cubic lithium strontium arsenide LiSrAs (No. 216), temperature: 300, grain: 50; Boltzmann equation in PET-MAD, on a structure that the potential relaxed and DFT didn't; mean frequency-normalised phonon linewidth at room temperature from MLIP-based Boltzmann transport: 54.41 %
LiHoMgWN4 (Pc); DFT-r2SCAN; ε_inf: 5.24; lowest zone-centre optical mode frequency: 82 cm-1; maximum zone-center phonon frequency with LO-TO splitting: 895 cm-1; average polar-mode frequency ⟨ω⟩: 287 cm-1
Tl2AlGe4BO12 (I-4); DFT-r2SCAN; volume: 15.0 Å³ per atom
orthorhombic strontium manganese oxide SrMn2O3 (No. 36); r2SCAN+U, Reuss's bound at 300 K; Reuss bound on the bulk modulus at room temperature calculated with r²SCAN+U: 92.4 GPa